DFT results

| compound | symmetry | case | functional | remark | result |
|---|---|---|---|---|---|
| orthorhombic NiAg<sub>3</sub> | Pmm2, orthorhombic | - | DFT (PBE) | - | computed VBM–CBM gap 0.00 eV |
| cubic Hg<sub>3</sub>Sb<sub>2</sub> | Pn-3m, cubic | - | DFT (PBEsol) | - | formation energy from the elements 0.21 eV atom⁻¹ |
| cubic Cr<sub>4</sub>Co<sub>3</sub>AgO<sub>12</sub> | Im-3, cubic | - | PBE+U | - | formation energy from the elements -1.65 eV atom⁻¹ |
| VMoO5 | P4/n | +2.4% biaxial strain in the (001) plane, other dimensions held | rev-vdW-DF2 | - | magnetic moment per atom 0.10 μ_B/atom |
| trigonal NbSbCl | P3m1, trigonal | - | DFT (r2SCAN) | doubtful: it includes the strain energy of another functional's geometry | formation energy from the elements -0.60 eV atom⁻¹ |
| Te | Pm-3m | - | PW91+SOC | - | average DOS within approximately ±0.2 eV of the Fermi level 0.595 states/eV per atom; average Fermi velocity 13.88 10⁵ m/s |
| α-disodium disulfide | P-62m, hexagonal | - | HSE06@PBE | - | computed VBM–CBM gap 1.89 eV |
| NaCu7O4 | P2/m | - | DFT (PBEsol) | - | mean distance d<sub>avg</sub> of the 2 nearest atoms from the Na site 2.184 angstrom |